First-principles data

DFT-r2SCAN run on Zr2SSe3, free-standing 2D crystal finished: directional harmonic mean hole mass ⟨1/mh*⟩⁻¹ = 0.214 mₑ
PBE+D3(BJ) run on W4Se7S (Cm), shear strain of +1.5% between the [001] and [010] directions finished: directional harmonic mean hole mass ⟨1/mh*⟩⁻¹ = 0.809 mₑ, ΔE vs. the undeformed cell = 1.154 meV atom⁻¹, shear stress τ = 1.260 GPa
DFT-r2SCAN run on Bi2ScAlO6 (P4/mmm) (remark: doubtful) finished: directional harmonic mean hole mass ⟨1/mh*⟩⁻¹ = 1.457 mₑ
DFT-PBE run on SnSiO4 (C2), +3% biaxial (100) strain at constant perpendicular cell length finished: directional harmonic mean hole mass ⟨1/mh*⟩⁻¹ = 1.706 mₑ, ΔE vs. the undeformed cell = 5.709 meV atom⁻¹, mean in-plane stress (negative in compression) = 1.997 GPa
DFT-r2SCAN run on MgVAsO6 (Cm), uniaxial strain ε = -0.75% along [001] (remark: doubtful) finished: directional harmonic mean hole mass ⟨1/mh*⟩⁻¹ = 4.269 mₑ
DFT (LDA) run on MgZnGa4O8 (F-43m), +2.4% equibiaxial strain in (110) finished: directional harmonic mean hole mass ⟨1/mh*⟩⁻¹ = 1.899 mₑ
DFT-r2SCAN run on GeSiO4 (P-6m2), pressurized to 2 GPa (remark: doubtful) finished: directional harmonic mean hole mass ⟨1/mh*⟩⁻¹ = 1.845 mₑ
DFT-PBEsol run on Mg2Cd3Te5 (R3m), -2% uniaxial strain along [0001] finished: directional harmonic mean hole mass ⟨1/mh*⟩⁻¹ = 0.261 mₑ, ΔE vs. the undeformed cell = 2.069 meV atom⁻¹, σ_uniaxial (tensile > 0) = -0.908 GPa